First-principles data

α-cristobalite SiO<sub>2</sub>(101) surface with 4.9 single silanol groups per nm², band of the O-H stretch of weakly hydrogen-bonded OH bonded to Hf and Si (mixed with the O-H stretch of hydrogen-bonded OH bonded to Si; one mode per cell) at the reacting site after the step O-HfCl3* + Me2NNH2 → O-HfCl2(NHNMe2)* + HCl (earlier: HfCl4 binds at O-H and loses Cl as HCl), cell area 1.6 nm² / PBEsol (remark: such values missed their lab check in r2SCAN+rVV10; the product may have lower forms) / harm. freq. 3549 1/cm